Simulation summary

PCl$_2$Br (P1) (cell parameters taken from AsCl$_2$Br) was studied in TASK, where its calculated band gap equals 3.2 eV.
LiSrBi (P4/nmm) was studied in DD-r2SCANH, where its calculated band gap equals 1.3 eV.
Within DD-RSH-CAM, LiHfRhGe (F-43m) is found to have a calculated band gap of 1.9 eV.
Within HSE06 hybrid DFT, Zn$_2$Ge$_2$P$_3$Sb (C2) is found to have a calculated band gap of 1.4 eV.
YHgO$_6$I (P312) was studied in B1WC, where its calculated band gap equals 2.8 eV.
Within r2SCAN meta-GGA, Cu$_2$SnTe$_3$ (Imm2) (biaxially strained by +3% in the (010) plane) is found to have a calculated band gap of 0.0 eV.
Zr$_2$GaSb$_3$ (P$\bar{4}$m2) (+3.6% shear deformation between [100] and [001]) was studied in r2SCAN-L, where its calculated band gap equals 0.0 eV.
Within HSEsol, Ag$_2$AlBSe$_4$ (I$\bar{4}$) is found to have a calculated band gap of 2.3 eV.
Nb (Im$\bar{3}$m) (uniaxial strain ε = +0.75% along [001]) was studied in DFT (PBEsol), where its calculated band gap equals 0.0 eV. Experiment gives unstrained Nb (Im-3m) a band gap of 0 eV (a metal, no gap).
Within HSE06 hybrid DFT, ordered Mg$_{0.2}$Cd$_{0.8}$Te (I$\bar{4}$m2) is found to have a calculated band gap of 1.8 eV.
Within HSE12s, In$_4$AlN$_2$Sb$_3$ (R3m) is found to have a calculated band gap of 0.0 eV.
Within B1WC, gamma-Ge3N4 (Fd-3m) (at 5 GPa) is found to have a calculated band gap of 3.4 eV.
Within HSEsol, Zn$_3$SiAl (P6$_3$mc) is found to have a calculated band gap of 0.0 eV.
Within HSE06 hybrid DFT, HfZrCu (P4/mmm) (cell parameters taken from HfTiCu) is found to have a calculated band gap of 0.0 eV.
Within WC, K$_3$Ag$_2$AuF$_6$ (C2/m) is found to have a calculated band gap of 2.6 eV.
Within HSE06 hybrid DFT, B$_3$As$_2$Sb (Imm2) (+2.4% equibiaxial strain in (010), other strain components zero) is found to have a calculated band gap of 1.5 eV.
Within SCAN+rVV10, Bi$_2$S$_2$BrCl (Pmm2) is found to have a calculated band gap of 1.6 eV.
HfZrInN (P$\bar{3}$m1) was studied in DFT (PBEsol), where its calculated band gap equals 0.0 eV.
Within mTASK, Zn3SiGe2P6 (C2) is found to have a calculated band gap of 1.3 eV.
Within r2SCANh, PtS$_2$ (P6$_3$mc) (+1.6% equibiaxial strain in (0001), other strain components zero) is found to have a calculated band gap of 1.4 eV. In the lab, unstrained PtS2 (P-3m1) shows a band gap of 0.95 eV (layer-type structure).
LuNbS4 (I41/a) was studied in DFT (PBEsol), where its calculated band gap equals 0.5 eV.
Sn$_2$HfSiO$_8$ (C2/m) was studied in r2SCAN meta-GGA, where its calculated band gap equals 3.2 eV.
Mg3BN3 (P4/mmm) (-2% biaxial strain in the (001) plane) was studied in HSE06 hybrid DFT, where its calculated band gap equals 1.5 eV.
TiOsIn$_2$ (F$\bar{4}$3m) was studied in LAK (remark: doubtful: so small a gap may close between the k-points), where its calculated band gap equals 0.1 eV.
beta-LiAl (biaxially strained by +0.75% in the (110) plane) was studied in HSE12, where its calculated band gap equals 0.0 eV. Experiment gives unstrained LiAl (NaTl type, Fd-3m) a band gap of 0 eV (metallic, no gap).
Within r2SCAN meta-GGA, CuGaI$_4$ (I$\bar{4}$) (at p = 2 GPa) is found to have a calculated band gap of 1.8 eV.
Within r2SCAN+D4+SOC, Rb2Li2TeSe (Imma) (+2% uniaxial strain along [001]) is found to have a calculated band gap of 2.6 eV.
Within HSE06 hybrid DFT, LaBiO$_2$Se (P2$_1$/m) (uniaxial strain ε = -1.5% along [001]) is found to have a calculated band gap of 3.2 eV.
RbKCd$_2$As$_2$ (C2/m) was studied in r2SCAN meta-GGA, where its calculated band gap equals 0.2 eV.
Within M08-SO, HfSnO$_4$ (I$\bar{4}$m2) (biaxially strained by +0.8% in the (110) plane) is found to have a calculated band gap of 7.6 eV.
Within HSE12, WGe (P2$_1$3) is found to have a calculated band gap of 0.0 eV.
Within BEEF-vdW, Cd6Zn2SSe7 (P3m1) (+4.5% biaxial strain in the (0001) plane) is found to have a calculated band gap of 0.5 eV.